{"compound": "ordered Hg0.4Zn0.6S0.4Te0.6", "space_group": "R3m, #160", "system": "+1% biaxial strain in the (10-10) plane, other dimensions held", "method": "hybrid DFT (HSE06)", "elastic strain energy [meV atom⁻¹]": 2.101, "⟨σ∥⟩ (tension positive) [GPa]": 1.176}